Computed values

Task: estimate the hybrid DFT (HSE06) result for an O vacancy occupied by two H in amorphous In-Ga-Zn oxide with In:Ga:Zn = 3:1:1 (average over sites) (remark: a learned potential made the glass; not checked against measurements).
Answer: lowest Em for one H jump from metal to metal, charge 0 0.62 eV and lowest single-hop activation energy Ea for hydroxyl formation by one of two metal-bound H, the other staying on a metal (charge 0) 1.33 eV

Q: What does r²SCAN on r²SCAN+rVV10 geometries give for a free-standing (111) film of 5 cation layers cut from polar orthorhombic (Pca21) Hf0.5Zr0.5O2 (polar axis c, Hf and Zr in alternate planes, at -1.5% biaxial strain, bare) (remark: not checked against measurements)?
A: The E_rel of the parent bulk at equal strain (ref. unstrained bulk m-phase, P21/c) is 79.9 meV per cation and the vacuum level offset ΔE_vac (positive polar face minus negative polar face) is -2.16 eV.

Task: estimate the DFT (r2SCAN) result for an O atom (bonded to 1 In and 2 Zn; 3.68 Å from the defect) at an O vacancy (charge 0; the missing O was bonded to 1 Ga and 2 Zn; nearest metals Ga at 1.5 Å, Zn at 1.6 Å, Zn at 2.0 Å, Zn at 3.5 Å and Zn at 3.6 Å) in a-InGaZnO (In:Ga:Zn = 1:1:2) (remark: such values missed their lab check; a learned potential made the glass).
Answer: C_Q (e²qQ/h) of ¹⁷O 2.55 MHz and asymmetry ηQ of the quadrupole coupling tensor 0.62

Q: What does r²SCAN+rVV10 give for Ga-doped wurtzite Al0.75Sc0.25N with Ga on 8.33% of cation sites ((0001) growth plane, 0% biaxial strain, disorder represented by a single quasi-random Al32Sc12Ga4N48 supercell)?
A: The crystal density is 3.601 g/cm3, the ω_eff,⊥ of the polar phonons (⊥ c) is 617 cm⁻¹ and the effective polar phonon frequency (∥ c) is 516 cm⁻¹.

Task: estimate the harmonic transition-state theory on r²SCAN+rVV10//rev-vdW-DF2 result for the reaction CNH* → NH* + C* on Ru(10-11) (remark: the same calculation in rev-vdW-DF2 missed its lab check on barriers).
Answer: log10 of the forward rate coefficient in s⁻¹ at 200 °C 4.4, log10 of the forward rate coefficient in s⁻¹ at 300 °C 5.9, log10 of the forward rate coefficient in s⁻¹ at 400 °C 6.9 and base-10 logarithm of the per-site reverse rate constant in s⁻¹ at 300 °C and unit coverages -5.8

Q: What does LAK + Landauer transport give for the TiSi2(001)/O/TiSi2(001) sandwich structure (C54 TiSi2, 6.8 O atoms per nm²) (stack given bottom-up, no twist between close-packed rows, shortest axis a, longest axis c) (remark: the same calculation in r2SCAN missed its lab check on sharp joins of pure metals; an idealized interface; a lower structure may exist)?
A: The Sharvin-corrected specific resistance is 3.69 fΩ m², the average reflection probability R is 66.7 % and the area-normalized Landauer conductance is 0.1808 ×10¹⁵ S/m².

Task: estimate the vdW-DF2 result for HNEt2 adsorbed on bare RuAl(110) (undissociated, 1.00 molecules/nm²).
Answer: shortest N-Ru bond length between adsorbate and surface 2.55 angstrom

Q: What does hybrid DFT (HSE06) give for Sb_S in free-standing monolayer 2H-WS2 (remark: such sites, shapes and spins missed their lab check)?
A: The N_↑ − N_↓ (q = +1) is 2 μ_B, the d_min(Sb–W) in charge state +1 is 2.83 angstrom, the Bader charge on Sb (q = +1) is 0.31 e, the N_↑ − N_↓ (q = 0) is 1 μ_B, the d_min(Sb–W) in charge state 0 is 2.76 angstrom and the Bader charge on Sb (q = 0) is 0.18 e.

Q: What does DD-PBE0 give for interstitial O in amorphous In-Zn oxide (In:Zn = 1:5) (at a site where it rests at charge 0 as a peroxide ion, with O bonded to In at 2.13 Å, In at 2.44 Å, and O bonded to Zn at 1.97 Å, Zn at 2.07 Å, In at 2.22 Å, Fermi level at the conduction band minimum, against ½O2) (remark: a learned potential made the glass; not checked against measurements, and a related check on crystals missed; one site in one model)?
A: The defect formation energy, q = 0 is 0.84 eV and the defect formation energy, q = -2 is -1.75 eV.

Q: What does r²SCAN+rVV10 with PBEsol's Born charges and ε∞ give for rutile TiO2 with 2 P for Ti and 2 N for O in 8 formula units (lowest arrangement found, stress-free, space group C2, the ideal rutile cell's axes a ≤ b, single domain at 0 K and fixed strain) (remark: this method missed its lab check; the rutile cell is partly reconstructed; the cell is polar, so this may be a frozen ferroelectric's response; undoped rutile TiO2 comes out much too soft)?
A: The isotropic average of the static dielectric tensor is 31.0, the static κ along the a axis is 21.2, the total (electronic + ionic) dielectric constant along b is 21.2 and the c-axis static κ is 50.5.

Q: What does DFT (r2SCAN) give for an O atom (bonded to 4 Zn; 2.95 Å from the defect) at an O vacancy holding one H (charge +1; as H on metal; the missing O was bonded to 1 Ga and 3 Zn; nearest metals Ga at 1.7 Å, Zn at 1.9 Å, Zn at 2.5 Å, Zn at 2.6 Å and Zn at 3.2 Å) in a-InGaZnO (In:Ga:Zn = 1:1:4) (remark: not checked against measurements; a learned potential made the glass; includes a lasting rearrangement of the glass; without the cell's charged background, about 0.2 eV higher per unit of positive charge; with the core hole its sign may differ)?
A: The ΔEB(O 1s, initial state) with respect to the pristine-film O average is -0.12 eV and the initial-state ΔBE(O 1s) vs. the same atom without the defect is -0.14 eV.

Task: estimate the DFT (r2SCAN) result for the Σ5 (430)/(100)[001] asymmetric tilt grain boundary in CsCl-type IrAl (remark: not checked against measurements).
Answer: specific grain boundary energy 1.522 J m⁻² and excess volume divided by interface area, δV 0.51 angstrom